DFT results

r²SCAN+rVV10 run on O-covered InP(110) at a coverage of 0.7 O atoms/nm², starting from the clean surface, 1.47 nm^2 surface supercell (remark: from a provisional projection; this coverage is unstable against its neighbours, or a lower structure was missed) finished: average P-In back-bond ICOHP before surface modification (bonds that stay intact, surface P that receives 1 added O) = -4.80 eV, back-bond strength as mean ICOHP after modification, intact P–In bonds of surface P bonded to 1 added O = -4.23 eV